DFT-r2SCAN run on FeB-type MnB, (211) surface plane finished: work function = 4.5 eV
a hydrogen-like model (on r2SCAN's band mass) run on 2H-SiC, gallium-on-silicon substitution (remark: a hydrogen-like estimate) finished: defect's acceptor level, above the valence-band top = 0.16 eV, defect's deepest level, from the nearer band edge = 0.16 eV
DFT-r2SCAN run on Ta4W (I4/m, no. 87) finished: bulk modulus = 219 GPa
DFT-r2SCAN run on Ti36In18ON17 (P-3m1, no. 164), no spin finished: density = 6.53 g/cm³, cohesive energy = 5.34 eV/atom, states at Fermi level = 0.515 per eV per atom
DFT-r2SCAN run on Nb3GaN (Cmcm, no. 63), (132) surface plane finished: work function = 3.9 eV
r2SCAN+rVV10 run on Mg4MnTe4Se (I-4, no. 82), neutral manganese vacancy, Mn-rich finished: formation energy = 3.4 eV
DFT-HSE06 run on NaAlSe2 (I4/mcm, no. 140) finished: calculated band gap = 3.3 eV
DFT-r2SCAN run on Ba2NiSn6 (P-3m1) finished: calculated band gap = 0.0 eV
r2SCAN+rVV10 run on Cd5TeSe4 (Imm2, no. 44) finished: magnetic moment = 0.0 μB per atom
DFT-r2SCAN run on Y2Ir2Al (Immm) finished: density = 9.70 g/cm³, energy above competing phases = -25 meV/atom, cohesive energy = 6.21 eV/atom, states at Fermi level = 0.46 per eV per atom
r2SCAN+rVV10 run on Pt4Te3I4 (P-1, no. 2) finished: shear modulus = 11 GPa, Young's modulus = 28 GPa
DFT-HSE06 run on Sr2SiTe2S2 (P21/m, no. 11) finished: calculated least direct gap = 2.13 eV
DFT-r2SCAN run on Sr6Mn3FeO14 (Amm2, no. 38) finished: shear modulus = 88 GPa, Young's modulus = 220 GPa
r2SCAN+U run on Mn2FeCr3O8 (R-3m, no. 166), (0001) surface plane (remark: may be polar) finished: surface energy = 1.9 J/m²
DFT-r2SCAN run on BaSn2P2 (R-3m, no. 166) finished: magnetic moment = 0.0 μB per atom
G0W0@r2SCAN run on Tb3NbO7 (C2221) (remark: 4f levels left out) finished: calculated band gap by G0W0 = 4.85 eV